Calculated properties

r2SCAN+rVV10 predicts that the reaction TiCl4 → TiCl4* (between the inhibitors) at a full inhibitor layer of butanethiol (bound by BuSH → C4H9S* + ½ H2; 5.7 per nm²), less one molecule per cell, on clean Ru(0001) (slab cell with a surface area of 1.57 nm²) (remark: not checked against measurements; the inhibitors move aside, over an unknown barrier) has a ΔE, separated reactants → adsorbed products of -2.11 eV.